KNaC2N2 (space group Pmc21) | GW (G0W0@HSE06) | calculated energy gap 9.84 eV